DFT results

| Formula | System | Functional | Remark | Result |
|---|---|---|---|---|
| the gas-phase dissociative ionization e⁻ + InH(OEt) → In(OEt)⁺ + H + 2 e⁻ | - | CCSD(T)//ωB97X-D3(BJ) | not checked against measurements | minimum energy thermochemically required for the reaction at 0 K 9.17 eV |
| H-covered Ge(110) surface, apart from the reacting sites | reaction H2Se(g) → SeH* + H* (dissociative adsorption) at two bonded surface atoms (bare Ge and bare Ge), 1.36 nm² cell | transition-state theory on r2SCAN+rVV10 | this method missed its lab check on barriers | common logarithm of the rate constant in s⁻¹ for the adsorbed reactant to cross the barrier at 300 °C 11.2; common logarithm of the rate constant in s⁻¹ for the adsorbed reactant to cross the barrier at 400 °C 11.4; common logarithm of the rate constant in s⁻¹ for the adsorbed reactant to cross the barrier at 500 °C 11.5 |